First-principles data

[Boltzmann equation in r2SCAN, with P's mass set to 74.9] chalcopyrite-type ZnGeP2, temperature: 300, mass of: P, mass: 74.9: coherence fraction κC/(κP + κC) at 300 K from r2SCAN BTE calculations with one element's mass modified = 0.97 %, four-phonon scattering fraction for heat-carrying modes at 300 K from the Boltzmann transport equation with r2SCAN and an altered atomic mass for one element = 6.8 %, κ-weighted median phonon MFP at 300 K with mass substitution on one element (Boltzmann transport, r2SCAN meta-GGA) = 195.3 nm, r2SCAN phonon thermal conductivity in the a direction at 300 K from Boltzmann transport theory with one element's mass artificially altered = 28.41 W/mK, phonon thermal conductivity along the b axis at T = 300 K from r²SCAN Boltzmann transport calculations with the mass of one atomic species modified = 28.41 W/mK, κL along c at 300 K (r2SCAN BTE, mass of one atomic species changed) = 28.35 W/mK
[DFT (r2SCAN)] orthorhombic LiAg3O4 (Cmmm, orthorhombic): calculated density = 6.20 g/cm^3, energy relative to competing phases = 20 meV per atom, E_coh per atom = 3.20 eV per atom, total density of states (TDOS) at EF = 0.23 per eV per atom
[DFT (r2SCAN)] orthorhombic Ca3Ag6In5(001) slab (Immm, orthorhombic): work function φ = 3.5 eV
[r2SCAN, with independent particles] Sc2TaC2 (P-3m1): k_film(365 nm) = 1.68, film RI at 365 nm = 2.72
[DFT (r2SCAN)] Dy6Mn23 (Fm-3m) (remark: 4f moments left out): maximum local magnetic moment = 3.83 μ_B, spontaneous magnetization = 0.79 T, modulus of the electron spin polarization P(EF) = 82 % [experimental value: saturation moment per atom = 1.78 μB]
[r2SCANh] Mg2Ge2As3P (C2) (remark: without LO-TO splitting): highest phonon wavenumber at q = 0 (without LO–TO splitting) = 369 cm⁻¹
[DFT (r2SCAN)] cubic Dy2MgS4 (Fd-3m, cubic) (remark: 4f moments left out): total magnetic moment per atom = 0.0 μB per atom
[r2SCAN+rVV10] Sr2CoO3 (Immm): frequency of the lowest-lying optic mode at the zone centre = 127 cm⁻¹, maximum phonon frequency ω_max at the Gamma point (no NAC) = 549 cm⁻¹
[DFT (r2SCAN)] tetragonal MgGa2SiAs4(103) slab (I-42m, tetragonal): E_surf = 0.8 J/m²
[DFT (r2SCAN)] hexagonal KAuTe (P6_3/mmc, hexagonal) (remark: only rough, in a semimetal): ωp,mid/ωp,max (principal values) = 1
[r2SCAN+rVV10] orthorhombic YSbSe3 (Pnma, orthorhombic): total magnetic moment per atom = 0.0 μB per atom
[Meep, on r2SCAN with the gap of HSE06] orthorhombic Gd2ZrO5 (Cmcm, orthorhombic): polarization extinction ratio (PER) of the wire grid at 248 nm = 0.2 dB, wire-grid polarizer transmittance at 248 nm = 100 %
[r2SCANh] TiGeO4 (Cmmm): total magnetic moment per atom = 0.0 μB per atom
[r2SCAN, harmonic] tetragonal SrAu3Ga4 (P4/mmm, tetragonal): frequency of the lowest-lying optic mode at the Brillouin-zone centre (r²SCAN, imaginary taken as negative) = 47 cm⁻¹, maximum Γ-point phonon frequency ω_max (r²SCAN, no non-analytic term correction) = 178 cm⁻¹, r2SCAN frequency of the softest cell-doubling mode (imaginary shown as negative) = 10 cm⁻¹, softest unstable phonon frequency calculated with the r2SCAN functional (negative, or 0 if there is none) = 0 cm⁻¹, maximum phonon wavenumber at the r2SCAN level = 180 cm⁻¹, mode-averaged phonon frequency ω_avg from the r2SCAN meta-GGA = 109 cm⁻¹
[AMSET without the carriers' screening of phonons (r2SCAN's bands fitted to HSE06's, with spin-orbit coupling)] orthorhombic BaLaCuTe3 (Pnma, orthorhombic): POP share of the total electron scattering rate at 900 K (pure crystal) = 97 %, ratio of the maximum n-type power factor along the best axis to the worst-axis power factor at the same carrier concentration (AMSET, 900 K) = 5.7, peak n-type thermoelectric power factor S²σ at 900 K along the most favorable axis, from AMSET = 9.5 μW/(cm K²), electron conductivity σn at 900 K (10¹⁹ electrons/cm³, AMSET) = 16 S/cm, AMSET-calculated mobility at 900 K for an electron concentration of 10¹⁹ cm⁻³ = 10 cm2/V·s
[HSEsol] Hg2Cd2ZnSe5 (C2): total magnetic moment per atom = 0.0 μB per atom